Compound	Symmetry	System	Theory	Remark	Isotropic ⁶⁹Ga hyperfine coupling a [MHz]	Axial ⁶⁹Ga hyperfine coupling b (A∥ = a + 2b) [MHz]
wurtzite GaN	P63mc	Mn on Ga's site next to a vacancy of Ga, charge -3, spin 2, about Cs symmetry, nucleus: Ga with 4 N at 1.85 to 1.99 Å, 3.11 Å from the atom with the most spin, mean of 2 alike	PBEsol on HSE06 geometries	may be spin-contaminated; the isotropic part lacks core polarization	14.3	0.88